Computed values

The initial uptake of tricarbonyl(cycloheptatriene)molybdenum after the inhibitor ethanol (100 Pa; a full layer wherever it stays) on bare Mo(110) as against amorphous SiO₂ with 4.1 × 10¹⁴ OH/cm² (precursor at 10 Pa) was studied in transition-state theory on optB88-vdW//r2SCAN+rVV10 (no better than guessing on published processes) (remark: r2SCAN+rVV10 missed its lab check on sticking probabilities; first steps on ideal surfaces, not a film's selectivity; one patch of a glass that a learned potential made; the limits are for a further step that takes 1 s or no time; the slab has a lower form; this approach missed its lab check on selectivity; uptake on Mo(110) is rough; uptake on SiO2 may be too low), where its lower bound on the orders of magnitude by which uptake is faster on Mo(110) than on SiO₂ at 150 °C equals -22.9, its lower bound on the orders of magnitude by which uptake is faster on Mo(110) than on SiO₂ at 250 °C equals -17.3, its lower bound on the orders of magnitude by which uptake is faster on Mo(110) than on SiO₂ at 350 °C equals -14.9, its upper limit of log10(R_Mo(110)/R_SiO₂) for uptake at 150 °C equals -19.2, its upper limit of log10(R_Mo(110)/R_SiO₂) for uptake at 250 °C equals -13.6 and its upper limit of log10(R_Mo(110)/R_SiO₂) for uptake at 350 °C equals -9.8.